Simulation summary

Within GGA-PBEsol, the (001) surface of La2AsSe [I41/amd] (12.1 Å film) is found to have a theoretical energy band gap of 0.00 eV.
Within HSE06 hybrid DFT, a (110)-oriented surface of La4YIn5 [No. 123] (t_film = 8.1 Å) (remark: doubtful: it includes the strain energy of another functional's geometry) is found to have a specific surface energy of 0.91 J m-2.
Mg2InCuAl3Ge2 [No. 38] was studied in r2SCAN meta-GGA, where its mean In–neighbor distance (11 nearest neighbors) equals 3.019 Å.
In the lab, Ni3B (Pnma) shows a density of 8.17 g/cm³ (298 K). Ni3B (trinickel boride) [No. 63] was studied in r2SCAN meta-GGA, where its a-axis lattice constant equals 2.722 Å, its lattice constant b equals 8.090 Å, its lattice parameter c equals 6.643 Å, its ρ equals 8.487 g/cm³, its average nearest-neighbor distance equals 2.012 Å and its minimum atomic pair distance r_min equals 2.007 Å.
The (100) surface of Mo3IrPt2 [P2/m] (9.7 Å film) was studied in r2SCAN meta-GGA, where its N(E) within ~0.2 eV of EF equals 0.757 states/eV per atom.
Co7Ni2 [No. 162] was studied in GGA-PBEsol, where its N(E) within ~0.4 eV of EF equals 1.096 states/eV per atom, its spin polarization around the Fermi energy equals -60.59 % and its maximum site-projected spin moment equals 1.734 Bohr magnetons.
Cs2AgVS4 [No. 70] was studied in HSE06 hybrid DFT, where its theoretical minimum direct band gap equals 2.646 eV.
Zinc incorporated on the copper sublattice (site 2 of 2) in Cu3SbTe4 [No. 121] (1/12 substitution) was studied in GGA-PBEsol, where its N(E) within ~0.4 eV of EF equals 0.391 states/eV per atom.
The (010) surface of OsTe2 [Pnnm] (12.8 Å film) was studied in HSE06 hybrid DFT, where its theoretical energy band gap equals 0.26 eV.
Within r2SCAN meta-GGA, a (100)-oriented surface of LaAgOSe [No. 129] (t_film = 6.1 Å) is found to have a theoretical energy band gap of 1.06 eV.
Within DFT-LDA, indium incorporated on the bismuth sublattice in Pd2BiO4 [No. 2] (1/4 substitution) (remark: doubtful: it includes the strain energy of another functional's geometry) is found to have a substitutional energy of -0.02 eV.
Within r2SCAN meta-GGA, a (001)-oriented surface of IrAl3 [No. 63] (t_film = 12.7 Å) is found to have a specific surface energy of 1.97 J m-2.
The (101) surface of InGaTe2 [I4/mcm] (7.8 Å film) was studied in DFT-LDA, where its theoretical minimum direct band gap equals 0.577 eV.
Within GGA-PBEsol, neutral antisite gallium on the arsenic sublattice (site 2 of 8) in In3GaAl4As8 [No. 8] (supercell size: 32 atoms, reference: pure elements) (remark: doubtful) is found to have a formation enthalpy of 2.07 eV.
Within r2SCAN meta-GGA, ScAu4 [No. 87] is found to have an a-axis lattice constant of 6.603 Å, a lattice parameter c of 4.062 Å, a ρ of 15.62 g/cm³, an average nearest-neighbor distance of 2.886 Å and a mean Sc–neighbor distance (12 nearest neighbors) of 2.917 Å.
Within GGA-PBEsol, ordered Sc0.5In0.5N [No. 156] is found to have a min. optical phonon freq. at Γ (imag. as negative) of 78.37 1/cm.
Within PBEsol+DMFT, Co2FeNi6 [No. 2] is found to have a largest local d moment surviving at long times in the paramagnet of 2.262 Bohr magnetons and a max. instantaneous d moment of 2.600 Bohr magnetons.
Within r2SCAN meta-GGA, the (100) surface of FrNa2AsS4 [I-42m] (7.2 Å film) is found to have a theoretical minimum direct band gap of 2.646 eV.
A (001)-oriented surface of YZr4N4 [No. 87] (t_film = 4.5 Å) was studied in mBEEF, where its N(E) within ~0.2 eV of EF equals 0.416 states/eV per atom.
Titanium incorporated on the molybdenum sublattice in V7Mo [No. 166] (1/4 substitution) was studied in HSE06 hybrid DFT (remark: doubtful: it relaxed to a cell whose proportions differ from the given one's by over 8%), where its substitutional energy equals 0.80 eV.
A (001)-oriented surface of Mg4VO5 [No. 87] (t_film = 8.5 Å) was studied in r2SCAN meta-GGA (remark: not the ground state), where its magnetic moment per atom equals 0.30 μB per atom.
A thin film exposing the (100) face of Ti7Nb3 (~13 Å thick, indexed on the ordered crystal's axes, outermost Ti replaced by Ta) was studied in HISS, where its theoretical energy band gap equals 0.00 eV.
V substituting for Au in A15 Ta3Au [Pm-3n] (6.25% V) was studied in GGA-PBEsol, where its N(E) within ~0.4 eV of EF equals 1.033 states/eV per atom.
A (101)-oriented surface of YV2Al4 [No. 139] (t_film = 4.1 Å) was studied in GGA-PBEsol, where its N(E) within ~0.2 eV of EF equals 1.144 states/eV per atom.
Within GGA-PBEsol, Cu5Sb [No. 12] is found to have an E_form of 0.06 eV per atom.
Within r2SCAN meta-GGA, Al3GaS2Se4 [No. 1] is found to have a ρ of 3.626 g/cm³, an average nearest-neighbor distance of 2.284 Å, an a-axis lattice constant of 6.626 Å, a lattice constant b of 6.627 Å, a lattice parameter c of 6.757 Å and a mean Ga–neighbor distance (4 nearest neighbors) of 2.391 Å.
Within r2SCAN meta-GGA, La5Sn3O [Fmmm] is found to have a N(E) within ~0.4 eV of EF of 0.725 states/eV per atom.
A (110)-oriented surface of Cs2InCrI6 [No. 225] (t_film = 8.3 Å) was studied in PET-OMat-S (machine-learned potential) (remark: not the ground state), where its specific surface energy equals 0.07 J m-2.
A (100)-oriented surface of Pu2Pd2In [No. 127] (t_film = 3.7 Å) was studied in DFT-LDA (remark: not the ground state), where its specific surface energy equals 1.49 J m-2.
Pd2Ge [No. 157] was studied in GGA-PBEsol, where its N(E) within ~0.4 eV of EF equals 0.257 states/eV per atom.
Within GGA-PBEsol, ScBi2AlO6 [No. 14] is found to have an E_form of -2.29 eV per atom.
A (110)-oriented surface of FePt4Pd4 [No. 139] (t_film = 11.6 Å) was studied in HSE06 hybrid DFT (remark: doubtful: it includes the strain energy of another functional's geometry), where its specific surface energy equals 1.67 J m-2.